Crystal  System  Functional  Remark  Result
amorphous Ga2O3  Ga atom (neighbours O at 1.90, 2.01, 2.01, 2.05 and 2.18 Å; H at 1.73 Å; nearest metal Ga at 2.96 Å; 1.73 Å from the defect) at an O vacancy holding one H (charge 0; as H on metal; the missing O was bonded to 3 Ga; nearest metals Ga at 2.2 Å, Ga at 2.4 Å, Ga at 2.6 Å, Ga at 3.1 Å and Ga at 3.3 Å)  LAK on r2SCAN geometries  a learned potential made the glass; this form is never the stable one in HSE06  atomic s spin population ρ_s in the PAW sphere 0.002 electrons; p contribution to the atom's net spin in its projector augmented-wave (PAW) sphere 0.002 electrons; d spin density integrated over the atom's PAW sphere 0.002 electrons
a-InZnO (In:Zn = 1:1)  In atom (neighbours O at 2.14, 2.22, 2.23, 2.24, 2.26 and 2.29 Å; nearest metal Zn at 2.91 Å; 4.82 Å from the defect) at an O vacancy (charge +1; the missing O was bonded to 1 In and 2 Zn; nearest metals Zn at 1.7 Å, Zn at 1.9 Å, In at 2.4 Å, In at 3.4 Å and Zn at 3.6 Å)  r²SCAN  a learned potential made the glass; it may ionize in a larger cell; this form is never the stable one in HSE06  atomic s spin population ρ_s in the PAW sphere 0.004 electrons; p contribution to the atom's net spin in its projector augmented-wave (PAW) sphere 0.000 electrons; d spin density integrated over the atom's PAW sphere 0.000 electrons
low-density amorphous structure of InGaZnO₄ at 5.24 grams per cubic centimetre  O atom (neighbours Ga at 1.89 Å (which has 3 O), Ga at 1.97 Å (4 O), In at 2.12 Å (5 O); 2.36 Å from the defect) at an O vacancy (charge +1; the missing O was bonded to 2 In, 1 Ga and 1 Zn; nearest metals Ga at 1.8 Å, Zn at 2.3 Å, In at 2.4 Å, In at 3.1 Å and Ga at 3.7 Å)  r²SCAN  a learned potential made the glass; this form is never the stable one in HSE06  atomic s spin population ρ_s in the PAW sphere 0.011 electrons; p contribution to the atom's net spin in its projector augmented-wave (PAW) sphere 0.053 electrons
a-In–Ga–Zn–O with cation ratio In:Ga:Zn = 2:1:1  In atom (neighbours O at 2.05, 2.05, 2.15, 2.16 and 2.29 Å; nearest metal Zn at 2.98 Å; 5.14 Å from the defect) at an O vacancy (charge +1; the missing O was bonded to 2 In and 1 Ga; nearest metals Ga at 1.8 Å, In at 2.1 Å, In at 2.4 Å, In at 2.8 Å and Ga at 3.4 Å)  LAK on r2SCAN geometries  a learned potential made the glass; this form is never the stable one in HSE06  atomic s spin population ρ_s in the PAW sphere 0.002 electrons; p contribution to the atom's net spin in its projector augmented-wave (PAW) sphere 0.002 electrons; d spin density integrated over the atom's PAW sphere 0.000 electrons